Computed values

- CaAg2GeF8 (Cmmm), (010) surface, 3.8 Å film: PBEsol specific surface energy 0.1 J/m2
- LiMgH3(11-20) surface (R-3), film thickness 9.9 Å: vdW-DF-cx valence band maximum below the vacuum level 5.2 eV
- UOTe (P4/nmm): PBEsol+U (remark: doubtful) density of states within about 0.4 eV of the Fermi energy 0.138 states/eV per atom, spin polarization around the Fermi energy 34.76 %
- CdHg4Te5 (I-4): PBEsol G_Hill 14.00 GPa, E_VRH 37.80 GPa, c11 57.05 GPa, c12 32.07 GPa, c13 36.56 GPa [lab value: Hg0.8Cd0.2Te (alloy, F-43m): Young's modulus 48.1 GPa (single crystal, (111) face, Bridgman-grown)]
- TaCrAlC(10-10) surface (P6_3mc), film thickness 12.9 Å: HSE06 net spin moment 0.6 μB per atom
- BaSr8Ca4(100) surface (I4/m), film thickness 7.4 Å: r2SCAN specific surface energy 0.4 J/m2
- Si3C(001) surface (Cmcm), film thickness 8.3 Å: MS-PBEl density of states within about 0.2 eV of the Fermi energy 0.459 states/eV per atom
- Cd4Zn2Se3Te3 (P3m1): r²SCAN+D4 calculated largest eigenvalue gap in the neighborhood of the Fermi level 0.788 eV, calculated HOMO-LUMO energy gap ΔE_HL 0.788 eV
- Y2Ir3PdGa4 (P-4m2), neutral Ga vacancy (site 1 of 3), 30-atom cell: mBEEF density of states within about 0.4 eV of the Fermi energy 0.477 states/eV per atom
- scheelite-type CaMoO4 (I41/a), (101) surface, 4.7 Å film: HSE06 average nearest-neighbour interatomic distance 1.837 angstrom, distance between the top and bottom atomic planes of the slab 4.280 angstrom, minimum atomic pair distance r_min 1.734 angstrom
- MnAl5(10-10) surface (P-62m), film thickness 16.2 Å: r²SCAN-L calculated bandgap energy 0.0 eV
- Nb4Co3RuAl2 (C2): r2SCAN volume 15 Å³ per atom